Calculated properties

* NiW (Pm-3m): r2SCAN density of states within about 0.2 eV of the Fermi energy 1.338 states/eV per atom, ⟨vF⟩ 3.199 10⁵ m/s
* intermetallic Ti2Co3Ni2Al3 (P4mm), uniaxial strain ∥ [100]: +3%: r2SCAN density of states within about 0.2 eV of the Fermi energy 0.515 states/eV per atom, near-EF spin polarization 32.88 %, largest local spin magnetic moment μ_spin 1.292 μB
* intermetallic Ti4PtGa (I422), in the unit cell of Zr4PtGa: PBEsol density of states within about 0.2 eV of the Fermi energy 1.818 states/eV per atom
* intermetallic Sc2Ru4GaTl (P4/mmm): AM05 density of states within about 0.2 eV of the Fermi energy 1.227 states/eV per atom
* Au2CuIn (P4/mmm): MGGAC density of states within about 0.2 eV of the Fermi energy 0.270 states/eV per atom, ⟨vF⟩ 12.42 10⁵ m/s
* A15 Nb3Sn (Pm-3n), +2.4% uniaxial strain along [001], other dimensions held: PBEsol density of states within about 0.2 eV of the Fermi energy 1.300 states/eV per atom, elastic strain energy 4.826 meV per atom, applied uniaxial stress (σ > 0 for tension) 5.008 GPa
* intermetallic CoPt2Zn (P4mm): BLYP density of states within about 0.2 eV of the Fermi energy 0.724 states/eV per atom, ⟨vF⟩ 3.970 10⁵ m/s, near-EF spin polarization -45.40 %, largest local spin magnetic moment μ_spin 1.494 μB
* intermetallic PdHgIn4 (P4/mmm): vdW-DF3-opt2 density of states within about 0.2 eV of the Fermi energy 0.378 states/eV per atom
* Ti2MoN3 (titanium molybdenum nitride) (Immm), under an applied pressure of 6 GPa: LDA density of states within about 0.2 eV of the Fermi energy 0.436 states/eV per atom
* Pt3Se4 (platinum selenide) (C2/m): r2SCAN density of states within about 0.2 eV of the Fermi energy 0.391 states/eV per atom
* Ga4NPSb2 (R3m): BLYP density of states within about 0.2 eV of the Fermi energy 0.147 states/eV per atom
* Heusler AlFe2V, +1% biaxial strain parallel to (001): PBEsol density of states within about 0.2 eV of the Fermi energy 0.109 states/eV per atom, elastic strain energy 3.354 meV per atom, average in-plane stress (tensile positive) 4.811 GPa